DFT-r2SCAN gives CoBi$_3$ (P2$_1$/c) a magnetic moment of 0.00 μB per atom.
DFT-r2SCAN predicts that PbTi$_3$O$_7$ (C2/c) has a magnetic moment of 0.00 μB per atom.
DFT-r2SCAN predicts that Y$_2$MgPdO$_6$ (P2$_1$/c) has a magnetic moment of 0.00 μB per atom.
DFT-r2SCAN predicts that Ca3Y2Si3O12 (Ia-3d) has a magnetic moment of 0.00 μB per atom.
DFT-r2SCAN predicts that MnTi$_6$C$_3$O$_6$ (P$\bar{3}$1m) (remark: the magnetic order is undecided) has a magnetic moment of 0.00 μB per atom.
DFT-r2SCAN predicts that Ba$_2$La$_8$Al$_2$O$_2$N$_3$ (P4/mmm) has a magnetic moment of 0.00 μB per atom.
r2SCAN+rVV10 predicts that NaLi$_3$TiTeSe$_3$ (P2$_1$) has a magnetic moment of 0.00 μB per atom.
rev-vdW-DF2 predicts that Pb$_8$Bi$_9$Te$_9$ (C2/m) has a magnetic moment of 0.00 μB per atom.
DFT-r2SCAN gives MnZn$_{15}$Ge$_{16}$As$_{24}$P$_8$ (P1) a magnetic moment of 0.00 μB per atom.
DFT-r2SCAN predicts that VB$_2$ (C2/m) has a magnetic moment of 0.00 μB per atom.
DFT-r2SCAN gives Ag$_4$AuGa$_3$(SO$_4$)$_8$ (P$\bar{1}$) a magnetic moment of 0.00 μB per atom.
r2SCAN+U predicts that Mg$_4$VO$_5$ (I4/m) has a magnetic moment of 0.00 μB per atom.